First-principles data

According to LAK, AlB5N6 (#38) (at 3 GPa) has an electron effective mass of 0.56 m0.
According to mBJ, magnesium cadmium zinc oxide (Mg2CdZn3O6) (#156) has an electron effective mass of 0.56 m0.
At the PW91 level, yttrium scandium indium nitride (Y3Sc2InN6) (#10) (-0.75% uniaxial strain along [100]) shows an electron effective mass of 0.26 m0.
According to rev-vdW-DF2, Mo2SSe3 (Imm2) has an electron effective mass of 0.59 m0.
According to DFT (PBE), CsYSn2O6 (I-42m) has an electron effective mass of 0.22 m0.
At the DFT (PBEsol) level, Sr2SO5 (#12) shows an electron effective mass of 0.51 m0.
According to PBE+D3(BJ), ordered Hf0.5Zr0.5S1.5Se0.5 (#156) (-1% uniaxial strain along [0001]) has an electron effective mass of 0.50 m0.
According to DFT (PBEsol), calcite-type ZnCO3 (+2.25% biaxial strain in the (0001) plane, other dimensions held) has an electron effective mass of 0.64 m0.
At the GFN1-xTB (tight binding) level, GeSi2N4 (#6) (-0.5% biaxial strain in the (100) plane) (remark: doubtful) shows an electron effective mass of 1.28 m0.
At the DFT (PBE) level, RbKMnF4 (I4mm) (+3% biaxial strain in the (100) plane) shows an electron effective mass of 0.52 m0.
At the GFN1-xTB (tight binding) level, 8H-SiC (+3% biaxial strain in the (10-10) plane) shows an electron effective mass of 0.56 m0. Experimentally, unstrained SiC (α, P63mc) has an electron mass of 0.6 m_e (averaged effective mass).
According to DFT (r2SCAN), tantalum niobium oxide (TaNbO5) (#1) (remark: doubtful) has an electron effective mass of 2.34 m0.
According to DFT (r2SCAN), barium zirconium titanium oxide (Ba3ZrTi2O9) (#25) (at 5 GPa) has an electron effective mass of 1.00 m0.
According to DFT (r2SCAN), SnHfSi2O8 (#44) (on the lattice of SnGeSi2O8) has an electron effective mass of 0.46 m0.
At the mBJ level, CaMgNCl (#119) shows an electron effective mass of 0.33 m0.
According to r2SCAN+rVV10, SbBN2 (#164) has an electron effective mass of 0.53 m0.
At the LDA+U level, PbCu2O2 (I41/amd) shows an electron effective mass of 0.30 m0.
According to rSCAN, titanium ruthenium telluride (TiRuTe) (#216) (+4.5% biaxial strain in the (111) plane) has an electron effective mass of 0.72 m0.
At the GLLB-SC level, GaAl3N4 (C2/m) shows an electron effective mass of 0.31 m0.
According to vdW-DF-cx, Ba2SrSn3O9 (P4/mmm) (remark: doubtful: the gap is so narrow that the bands may be inverted) has an electron effective mass of 0.11 m0.
According to rVV10, GaB2N3 (#155) has an electron effective mass of 0.57 m0.
According to AM05, ordered NaTa0.5Nb0.5O3 (#146) (-0.75% biaxial strain in the (0001) plane) (remark: doubtful: the k-points may have missed a band edge, or a crossing of bands) has an electron effective mass of 2.65 m0.
At the DFT (PBE) level, ordered CdSe0.25Te0.75 (#8) (+1.2% biaxial strain in the (100) plane) shows an electron effective mass of 0.05 m0.
At the PBE+D3(BJ) level, K2Na2OBr2 (I4/mmm) shows an electron effective mass of 0.37 m0.